1. Fe2Co2Ge, (0001) film, about 12 Å thick (on the ordered crystal's own axes), with Ni for the outermost Fe: HSE06 (remark: doubtful: the cells may be in different spin or electronic states, so their differences needn't come from the stated change) N(E) within ~0.2 eV of EF 0.210 states/eV per atom, spin polarisation near the Fermi level 5.16 %
2. Ti₃Hf₃Ge₂Si (10-10) surface in #189, 18.1 Å film: r2SCAN+SOC N(E) within ~0.2 eV of EF 0.700 states/eV per atom
3. YScAs in P4/nmm: LDA N(E) within ~0.2 eV of EF 0.809 states/eV per atom
4. Ga₂Mg (0001) surface in #194, 13.6 Å film: mBEEF (remark: doubtful) N(E) within ~0.2 eV of EF 0.430 states/eV per atom